crystal  space group  functional  computed band gap [eV]
Rb4Y3SbS8  R-3m  HSE06  2.64
RbLiHgBr4  P21/m  HSE06  3.30
β-Y2NCl3  -  HSE06  3.10
Ti2Pd2Pt5  C2/m  r2SCAN  0.00
Eu2O2Br  C2/m  HSE06  0.21
FrYbTe2  R-3m  HSE06  0.66
Sc2TeSe  P63/mmc  HSE06  0.00
NH4FeMo2O8  Pnma  HSE06  3.83
Cs2SnW3O12  C2  HSE06  4.41
CaFe2NpO6  P1  r2SCAN+U  1.07
Cu3Mo2O8(OH)2  P21/c  HSE06  3.73
RhPt4Cu3  I4/mmm  r2SCAN  0.00
LiSr2IO6  Fm-3m  HSE06  4.49
Na2NiH4  I4/mmm  HSE06  2.77
Au3InBiSb  P21/m  r2SCAN  0.00
EuMnOSe  Cmc21  HSE06  1.86
Ti3SbTe3  P63/m  HSE06  0.00
C11H8CdClN3S  P-1  HSE06  3.59
V4GeC2Sb  P-6m2  r2SCAN  0.00
Rb2Zn3PdF12  R-3m  HSE06  2.66
SrV2(PO4)2·2H2O  C2/m  HSE06  3.96
GaCrSe3  Pnma  HSE06  1.92
P2TeS8  C2/m  HSE06  1.69
In3UBr2Cl6  C2/m  r2SCAN+U  0.37